compound & space group & system & method & result \\
\hline
BaPdTe & I4_1md & - & r²SCAN and r²SCAN+rVV10 & electronic dielectric constant 10.7; ionic dielectric constant 5.94; real part of the refractive index 3.27; linear birefringence 0.363; below-bandgap Fresnel reflectance 0.283; electronic polarisability 15.9 Å³ per formula unit \\
double perovskite Ca2MgTeO6 & - & T = 300 K & DFT (r2SCAN) & phononic part of the thermal conductivity for heat flow along the crystallographic a axis 6.2 W/mK; phonon thermal conductivity along b 5.8 W/mK; lattice thermal conductivity κ_l in the c direction 6.5 W/mK \\
magnesium tin nitride & I-42d & - & DFT (r2SCAN) & frequency ω of the strongest infrared-active mode 538 1/cm; integrated intensity of the strongest infrared absorption band 1419 km/mol; total integrated IR intensity 3489 km/mol; highest polar LO phonon frequency 707 1/cm \\
HfZr5 & P6/mmm & - & DFT (r2SCAN) & electrical resistivity at 300 K 38 μΩ-cm \\